DFT results

face-centered cubic ruthenium, (110) slab, 8.1 Å slab; PBE; average distance from each atom to its closest neighbor: 2.570 angstrom; film thickness (nucleus to nucleus): 6.421 angstrom; minimum atomic pair distance r_min: 2.560 angstrom
CoCuAl2 (space group P4/mmm), (110) surface, 6.1 Å film; PBEsol; average distance from each atom to its closest neighbor: 2.456 angstrom; film thickness (nucleus to nucleus): 4.203 angstrom; minimum atomic pair distance r_min: 2.379 angstrom